melt-quenched amorphous InGaZnO4 (quench rate 270 K/ps), Ga atom (bonded to 5 O; 3.90 Å from the defect) at interstitial H (charge +1; as a hydroxyl; nearest metals Zn at 2.2 Å, Ga at 2.4 Å, Zn at 2.6 Å, Zn at 2.7 Å and In at 2.7 Å) | r²SCAN (remark: such values missed their lab check; a learned potential made the glass) | ⁷¹Ga C_Q -17.5 MHz | quadrupolar asymmetry parameter ηQ 0.66